Calculated properties

Y4P2SeS2 (space group P-42m) by DFT-PBEsol (remark: doubtful: it includes the strain energy of another functional's geometry) → mixing enthalpy with respect to P-43m Y4P2Se3 and P-43m Y4P2S3 -3.933 meV/atom